Calculated properties

Calculations on Mg,W-codoped polar orthorhombic Hf₀.₅Zr₀.₅O₂ (Pca2₁) with 6.25% Mg and 6.25% W on the cation sites (stress-free cell, one SQS of composition Hf₁₄Zr₁₄Mg₂W₂O₆₄, uniform +P to -P reversal, polar ↔ spacer layers) with r2SCAN+rVV10 (remark: not checked against measurements) yield an E_reversed − E_initial (dopants fixed in place) of 4.1 meV per formula unit and a half the switched polarization along c of 53.1 μC cm⁻².
With r2SCAN-D4//ωB97X-D3(BJ), we obtain for gaseous MgCpPh (name: (cyclopentadienyl)(phenyl)magnesium) (remark: not checked against measurements) an ionization energy without geometry relaxation of 8.04 eV, a first adiabatic ionization energy of 7.51 eV, an adiabatic EA of 0.22 eV and an anion VDE of 0.80 eV.
Calculations on intact adsorbed EtSH on fluorinated wurtzite ZnO(10-10), with 11.9 F per nm² (coverage 0.75 per nm²) with r2SCAN on r2SCAN+rVV10 geometries (remark: the surface is metastable, as it has a lower form; a bond of the surface opens) yield a ΔE_vac relative to the adsorbate-free surface of -1.12 eV.
With harmonic transition-state theory on rev-vdW-DF2, we obtain for the reaction HfH(cyclo[CCHCHCHCH])(NH)* → HfH(NH)* + cyclo[CCHCHCHCH]* on Hf/N-terminated HfN(100) (remark: this method missed its lab check on barriers; a much lower path may exist) a 200 °C forward rate constant, log10(k/s⁻¹) of -10.1, a 300 °C forward rate constant, log10(k/s⁻¹) of -6.0, a 400 °C forward rate constant, log10(k/s⁻¹) of -3.2 and a lg(k_rev/s⁻¹) at 300 °C, site-normalised, unit coverages of 6.9.
With r2SCAN+rVV10, we obtain for a parallel bilayer of GaSe-type InTe in AbbA BccB stacking (sites lettered from the bottom, anions in capitals) (remark: not checked against measurements) an energy of the top of the valence band measured from the vacuum level on the upper side, at 0.12 of the distance from Γ to K of -5.330 eV, a layer-resolved VBM weight (layer 1, numbered bottom to top) of 49 %, a layer-resolved VBM weight (layer 2, numbered bottom to top) of 51 %, a CBM energy at the M point referenced to the top-surface vacuum level of -3.934 eV, a wavefunction weight on layer 1 from the bottom at the conduction band edge Ec of 64 % and a wavefunction weight on layer 2 from the bottom at the conduction band edge Ec of 36 %.
Calculations on O-site Se (Se_{O}) in alpha-tellurium dioxide with r2SCAN with HSE06 band edges (remark: not converged with the cell's size; the host's gap may be too narrow) yield a charge-state transition level (+4/+2) referenced to the VBM of 1.25 eV and a charge-state transition level (+4/+2) under the CBM of 2.91 eV.
Calculations on Ti-site Mg (Mg_{Ti}) in anatase (titanium dioxide) (spin state with total moment 2 μB for defect charge +2 and 1 μB for defect charge +1) with HISS (remark: the same atoms are lower as another defect; such values missed their lab check) yield a photon energy of vertical emission on electron capture at charge +2, if radiative of 1.69 eV.
Calculations on the reaction of CrO₂Cl₂ with HI to form CrO₂ClI and HCl in the gas phase with transition-state theory with Eckart tunneling on ωB97M-V//ωB97X-D3(BJ) (remark: this method missed its lab check on rates) yield a log₁₀ of the rate coefficient in cm³ molecule⁻¹ s⁻¹ at 100 °C in the high-pressure limit of -25.3, a log₁₀ of the rate coefficient in cm³ molecule⁻¹ s⁻¹ at 200 °C in the high-pressure limit of -22.7, a log₁₀ of the rate coefficient in cm³ molecule⁻¹ s⁻¹ at 300 °C in the high-pressure limit of -21.0 and a log₁₀ of the rate coefficient in cm³ molecule⁻¹ s⁻¹ at 400 °C in the high-pressure limit of -19.8.
Calculations on a surface F atom (bonded to Hf; 0.5 Å below the adsorbate-free surface's top heavy atom) beside intact adsorbed H2S on fluorinated monoclinic HfO2(-111), with 18.3 F per nm² (coverage 0.76 per nm²) with r2SCAN+rVV10 (remark: the surface is metastable, as it has a lower form; a bond of the surface opens) yield a F-Hf bond distance of 1.91 Å.
With PBEsol, we obtain for perovskite CaTiO3 with 2 Nd for Ca and 2 Al for Ti in 8 formula units (one quasi-random cell, stress-free, space group Pm) (remark: not checked against measurements) a min. optical phonon freq. at Γ (40 atoms/cell, no NAC) of 49 cm^-1 and a max. optical phonon freq. at Γ (40-atom cell, no NAC) of 796 cm^-1.
Calculations on C on Si's site near the interface of nitrided SiO2 on the polar faces of 4H-SiC (1.9 Å into the amorphous SiO2 from interface 2, the C face, (000-1), of 4H-SiC against nitrided SiO2, at a site bonded to 4 O) with HSE06 (remark: one site in one model) yield an integrated spin density in charge state 0 of 0.00 μ_B, a closest-neighbor bond length of the C atom, to O, charge state 0 of 1.377 Å and an IAO charge of the C atom, charge state 0 of 0.79 e.
With ωB97M-V/SMD//B3LYP-D4, we obtain for the conversion of Si(OCH₃)(OSiH₃)₃ and H₃PO₄ to Si(OCH₃)(OSiH₃)₂(OP(O)(OH)₂) and SiH₃(OH) in aqueous medium (undissociated species, c = 1 mol/L, pure H2O as implicit solvent only) (remark: checked against only a few measurements) a ΔG of reaction (25 °C) of 6.9 kJ/mol and an electronic energy of reaction of 0.7 kJ/mol.
With HSE06 ΔSCF on r2SCAN+rVV10 geometries, we obtain for a C atom (in C3H7AlO; bonded to 3 H and C; one of 2 alike) of the adsorbed product of the step O-H* + O-AlMe(OiPr)* → (O)2Al(OiPr)* + CH4 (earlier: AlMe2(OiPr) monomer binds at O-H and loses Me as CH4) on a-InGaZnO₄ with OH coverage of 6.9 nm⁻² (surface coverage 0.86 nm⁻²) (remark: its lab check passed, but had no case like this; one small patch, and a learned potential made the glass; the surface is metastable, as it has a lower form; the product may have lower forms) a binding energy Eb of the carbon 1s level with respect to the vacuum level of the surface without adsorbates (calibrated to one measured line) of 289.71 eV.
With RPBE on rescaled r2SCAN geometries, we obtain for an isolated 3 nm thick (010) slab of nickel monosilicide (space group #62) (18-atomic-layer slab, ordered N adsorption on the top side at a coverage of 3.5 × 10¹⁴ atoms/cm²) (remark: this method missed its lab check on elements' work functions) a mean work function φ (upper and lower surfaces) of 4.58 eV.
With ωB97X-D3(BJ), we obtain for the gas-phase ligand exchange NbCp(CO)4 + Al(CH3)3 → Nb(CH3)(CO)4 + Al(CH3)2Cp a r_Nb–C (new bond in product 1) of 2.15 Å, a Nb–C Mayer bond order in the first product (new bond) of 1.01, a Hirshfeld atomic charge of niobium in product 1 of 0.47 e, an Al-C bond length in the second product (bond formed by the reaction) of 2.26 Å, an Al-C Mayer BO (bond formed, product 2) of 1.88 and a Hirshfeld charge of the aluminum atom in the second product of 0.50 e.
With r2SCAN on HSE06 geometries, we obtain for Ti-site Mo (Mo_{Ti}) in tetragonal strontium titanate (charge -1, spin 3/2, about C4h symmetry, nucleus: Ti with 6 O at 1.88 to 1.99 Å, 3.9 Å from the atom with the most spin, mean of 6 alike) (remark: hardly checked against measurements for such a metal; some of the distortion may be the host's own; the orbital term is left out, and may be large; in a test radical the isotropic part was over 25% off the all-electron value) a ⁴⁷Ti anisotropic hyperfine coupling b (A∥ = a + 2b) of -0.28 MHz.
With HSE06 on r2SCAN+rVV10 geometries, we obtain for Ca/Nb-codoped HfO₂ in the antipolar Pbca phase, 3.12 cation% Ca and 6.25 cation% Nb (unstressed, disorder represented by a single Hf₂₉Nb₂CaO₆₄ quasirandom cell) (remark: not checked against measurements) a calculated energy band gap (counting any defect levels) of 4.68 eV.
With ωB97X-D3(BJ), we obtain for the transition state of the gas-phase protolysis SiCl(CH3)3 + CH3C(O)OH → SiCl(CH3)2(OC(CH3)(O)) + CH4 (on the singlet potential energy surface) a length of the forming H–C bond of 1.32 Å and a Mayer bond index for the forming H-C bond of 0.48.
Calculations on a C atom (bonded to 3 H and C; one of 9 alike) of intact adsorbed Ta(NtBu)(NEt2)3 on bare Ir(111) (coverage 0.63 per nm²) with r2SCAN on r2SCAN+rVV10 geometries (remark: a charge-transfer final state, so the main line may lie higher) yield a net Bader charge of the core-ionized carbon atom, core-hole charge included of -1.09 e and a ΔN_Bader of the adsorbate (core-hole state minus ground state, overestimates charge transfer) of 0.57.
Calculations on a single-atom Ni adsorbate on free-standing puckered GeSe monolayer with r2SCAN+rVV10 (remark: the same atoms are lower as another defect; such values missed their lab check) yield a charge-state transition level (+1/0) referenced to the VBM of 0.07 eV, a charge-state transition level (+1/0) under the CBM of 1.54 eV, an ε(+1/0) vs. vacuum of -4.92 eV, a charge-state transition level (0/-1) referenced to the VBM of 1.07 eV, a charge-state transition level (0/-1) under the CBM of 0.53 eV and an ε(0/-1) vs. vacuum of -3.91 eV.
Calculations on the ligand transfer F* + SiCl2(CH3)2 → Cl* + SiFCl(CH3)2, which hands Cl to a top Al atom (originally bonded to 5 F) on α-AlF₃(112̄0) slab (in-plane supercell area: 1.39 nm2) with HSE06-D3(BJ)//r2SCAN+rVV10 (remark: r2SCAN+rVV10 missed its lab check on barriers) yield an activation energy Ea, referenced to the adsorbed state of 0.54 eV, an apparent activation barrier relative to the separated reactants of -0.55 eV and a reverse barrier from the adsorbed products of 0.51 eV.
With HSE06 on r2SCAN+rVV10 geometries, we obtain for the SnS₂/In₂Te₃ heterobilayer with polar α-In₂Se₃-type In₂Te₃ (commensurate 2×2/√3×√3 heterobilayer, twist angle 30°, strain applied to the polar layer, whose dipole points away from SnS₂ on its 6-fold coordinated face) (remark: not checked against measurements) a calculated energy band gap of 0.79 eV.
Calculations on Ti_Se in free-standing monolayer InSe with r2SCAN+rVV10 yield an equilibrium charge state at midgap of 0.00 e.
With transition-state theory on ωB97M-V//r2SCAN+rVV10, we obtain for the reaction N2H4(g) + CH3* → N2H3* + CH4(g) (exchange with a surface group; the molecule's H atom bonds to the surface group's C atom, and the rest of the molecule stays on the surface) at a surface Ga atom on otherwise clean (101̄0)-oriented GaN surface (H bonded to a neighbouring N, A = 1.32 nm² per cell) (remark: not checked against measurements) a lg(r/s⁻¹) per free surface site, gas → TS, 1 Torr, 700 °C of 1.3, a lg(r/s⁻¹) per free surface site, gas → TS, 1 Torr, 900 °C of 1.4, a lg(r/s⁻¹) per free surface site, gas → TS, 1 Torr, 1100 °C of 1.5, a log10 of the rate constant in s⁻¹ from the adsorbed state at 700 °C of 2.8, a log10 of the rate constant in s⁻¹ from the adsorbed state at 900 °C of 4.7 and a log10 of the rate constant in s⁻¹ from the adsorbed state at 1100 °C of 6.0.
With r2SCAN+rVV10, we obtain for a single platinum adatom at an A-type step, with its square microfacet, on Ni(111) (remark: this method missed its lab check on metal adatoms) an atomic adsorption energy at the ascending step edge, relative to the free atom (negative if bound) of -6.333 eV.
With RPBE, we obtain for antimony diffusion along the Σ5 (210)[001] symmetric tilt grain boundary in fcc rhodium (remark: the same calculation in r2SCAN missed its lab check) an excess energy of Sb on a substitutional site over the most favorable Sb configuration there of 0.00 eV, a ΔE(Sb_Rh–V_Rh) vs. the lowest-energy Sb configuration there of 0.44 eV and an energy penalty for Sb as an interstitial or interstitialcy relative to its most stable state there of 1.02 eV.
Calculations on interstitially incorporated Sr in amorphous Si₂N₂O (in the 0 charge state, mean over the most stable site of each cell) with r²SCAN (remark: a learned potential made the glass; the guest binds to a flaw of the glass in some cells) yield a total magnetisation of 0.0 μ_B.
Calculations on interstitially incorporated Na in amorphous TiB₂ (relaxed from the largest voids, site-averaged) with r²SCAN (remark: this method missed its lab check; a learned potential made the glass; an estimate, as the glass settled further at some sites; the glass settled further at some sites; single hops understate the barrier to diffusion) yield a solution energy at the easiest hop's saddle against bulk Na of 5.10 eV.
With PBEsol, we obtain for B-site Fe (Fe_{B}) in c-boron nitride (net charge: -2, number of unpaired electrons: 3) (remark: from a small supercell, whose images affect the defect strongly) a diagonal element of the isotropic on-site force-constant matrix of Fe of 26.2 eV/Å².
With PBEsol ΔSCF on HSE06 geometries, we obtain for an O atom (bonded to 4 Hf at 2.08 to 2.22 Å; 2.6 Å from the defect's centre; 2.4 Å into the monoclinic HfO2 from the interface) at an O vacancy (charge -2; 3.4 Å into the monoclinic HfO2 from the interface) in a stack of monoclinic HfO₂(001) film on an amorphous SiO₂ substrate (remark: atoms' shifts narrowly missed their lab check; one small model of the interface) a ΔEB(O 1s) relative to the average inside defect-free monoclinic HfO₂ of 0.01 eV, an initial-state binding-energy shift ΔE_init of O 1s w.r.t. the interior average of pristine monoclinic-phase HfO₂ of 0.00 eV and a final-state contribution to the O 1s core-level shift relative to the average line inside defect-free monoclinic HfO₂ of 0.01 eV.
With PBEsol on r2SCAN geometries, we obtain for rhenium in place of an titanium atom in amorphous Ti₃₅Al₁₅N₅₀ (mean value over the sites sampled) (remark: not checked against measurements; a learned potential made the glass; some hops differ from the host atom's; some hops don't start from their lowest state; sites were chosen for an easy hop of the host's atom) a vacancy binding energy, Eb, with a neighbouring Ti vacancy (positive if attractive) of -0.09 eV and a vacancy-assisted diffusion activation energy measured from the Ti self-diffusion value (difference of migration barriers, less the binding to the vacancy) of 0.37 eV.
With PBE0-D3(BJ)/SMD//B3LYP-D4 with no outer waters, we obtain for the aqueous conversion of [Bi(CH3N5)2(OH)2(H2O)]⁺ (roughly square pyramidal, singlet, ligand bound by 2 ring N, protonated at ring N ×2) to [Bi(CH2N5)(CH3N5)(OH)(H2O)3]⁺ (octahedral, singlet, ligand bound by 2 ring N, protonated at ring N) (balanced by liquid water; ligand, in any protonation state: 5-aminotetrazolate) (remark: not checked against measurements) a Gibbs energy change under standard-state conditions at 25 °C of 13.4 kJ/mol.